Computed values

When a free-standing 1.86 nm thick (110) film of CoSi [P213] (36 atomic layers, both faces Si-terminated and cut 0.58 Å above the next Co/Si layer, 300 K, current along [001], by projection on atomic spheres) is calculated with DFT-r2SCAN (remark: magnetic here, unlike the bulk, perhaps spuriously; functionals differ widely on its moments), the share of the ballistic conductance (layer 31 from the top, Si) is 0.3 %, the share of the ballistic conductance (layer 32 from the top, Co/Si) is 2.8 %, the share of the ballistic conductance (layer 33 from the top, Co) is 2.8 %, the share of the ballistic conductance (layer 34 from the top, Co) is 3.1 %, the share of the ballistic conductance (layer 35 from the top, Co/Si) is 5.5 % and the share of the ballistic conductance (layer 36 from the top, Si) is 1.2 %.
When the reaction SiH2Cl2(g) + Cl* → H* + SiHCl3(g) (exchange with a surface group; the two bonds swap partners) at a surface Sn atom next to Ge on Cl-covered Ge(001)-2×1 (2.56 nm² cell) is calculated with transition-state theory on r²SCAN+rVV10 (remark: not checked against measurements), the log10 of the rate of crossing the barrier in s⁻¹ (from the gas at 1 Torr, per free site, 300 °C) is -8.0, the log10 of the rate of crossing the barrier in s⁻¹ (from the gas at 1 Torr, per free site, 400 °C) is -6.7, the log10 of the rate of crossing the barrier in s⁻¹ (from the gas at 1 Torr, per free site, 500 °C) is -5.7, the log10 of the rate constant of crossing the barrier in s⁻¹ (from the adsorbed state, 300 °C) is 1.4, the log10 of the rate constant of crossing the barrier in s⁻¹ (from the adsorbed state, 400 °C) is 2.9 and the log10 of the rate constant of crossing the barrier in s⁻¹ (from the adsorbed state, 500 °C) is 4.1.
We ran rev-vdW-DF2 on the band of the Si-H stretch of SiH bonded to three Rh (one mode per cell) at the reacting site after the step SiH2Cl* → SiH2* + Cl* (earlier: SiH2Cl2 dissociates at its bond to Cl) on bare Rh(111) (1.0 nm² cell) (remark: the product may have lower forms) and found that its mean length of the stretching bonds is 1.503 Å.
When an O atom (bonded to 3 In; 3.74 Å from the defect) at an O vacancy (charge 0; the missing O was bonded to 3 In; nearest metals In at 1.7 Å, In at 2.3 Å, In at 2.5 Å, In at 3.0 Å and In at 3.2 Å) in a-InZnO (In:Zn = 2:1) is calculated with DFT-r2SCAN (remark: not checked against measurements; a learned potential made the glass; the structure isn't a minimum in HSE06; with the core hole its sign may differ), the initial-state O 1s binding-energy shift (relative to its element's mean in the defect-free film) is 0.18 eV and the initial-state O 1s binding-energy shift (relative to the same atom without the defect) is 0.05 eV.